First-principles data

formula & case & method & remark & segregation energy at the most stable site, relative to a substitutional site in bulk MoSi₂ (negative = favorable segregation) [eV] \\
\hline
W_Si at the (114)[11̄0] symmetric tilt grain boundary in C11b MoSi₂ & one solute atom per 0.81 nm² & RPBE & not checked against measurements & -2.71 \\
C substituting for Si at the coincidence interface of tetragonal MoSi2(110) with N-terminated WC-type TaN(0001) & one solute atom per 0.71 nm², matched at 4:9 surface cells, rotated by 0.1°, TaN strained by 2.8% and 2.5% & DFT (r2SCAN) & not checked against measurements; an idealized interface, with no sites tried inside the TaN & -1.85 \\
tetragonal MoSi₂(110)/β-Si₃N₄(0001) coincidence interface with Si substituting for Mo & one antisite atom per 0.53 nm², matched at 3:1 surface cells, rotated by 29.9°, Si3N4 strained by 3.1% and 2.8% & DFT (r2SCAN) & not checked against measurements; an idealized interface, with no sites tried inside the Si3N4; the two sides sheared, so it depends on the coverage & -4.42 \\